DFT results

| formula | space group | case | functional | remark | result | expt. |
|---|---|---|---|---|---|---|
| PtPdSe2S2 | P21/c | - | LDA | - | hole effective mass mh* harmonically averaged over directions 0.528 mₑ | - |
| NbGeSb (100) | P4/nmm | 5.5 Å film | PBEsol | - | work function φ 4.43 eV | - |
| Ga3Al2P4As | Imm2 | - | PBE | - | longitudinal wave velocity of the polycrystalline aggregate 6.230 km s⁻¹; speed of sound (shear waves, polycrystal) 3.641 km s⁻¹; Debye temperature ΘD from the average sound velocity 433.1 K | - |
| ZnSnO2 | Pm | N substituting for O (3-fold site), 12.5% N | PBE | - | lattice parameter a 3.506 angstrom; lattice parameter b 3.484 angstrom; cell parameter along the c axis 5.119 angstrom; mean dopant–neighbour distance over the 3 closest atoms 2.072 angstrom; relative variation of the volume per atom -2.149 % | - |
| TaWGe2Si2 (100) | C2/m | 4.1 Å film | PBEsol | - | work function φ 4.47 eV | - |
| CdZnSe2 | Pmc21 | neutral Cd vacancy, 32-atom cell, from the pure elements | PBE | doubtful | energy of formation 3.17 eV | - |
| Sb4Se3Te3 | C2/m | atomically thin sheet, 2 layers | HSE06 | - | theoretical band gap 0.53 eV | bulk Sb2Se1.5Te1.5 (alloy): optical gap = 0.09 eV (optical properties) |
| MoNiP | P-62m | phosphorus-site arsenic (3-fold site), 11.1% As | PBEsol | - | lattice parameter a 5.815 angstrom; cell parameter along the c axis 3.722 angstrom; mean dopant–neighbour distance over the 3 closest atoms 2.281 angstrom; relative variation of the volume per atom 1.106 % | - |